| crystal | symmetry | case | functional | surface energy [J/m²] |
|---|---|---|---|---|
| SrPdWO₆ | P312 | (112̄2) face, top layer O, then 2 O | r²SCAN | 1.00 |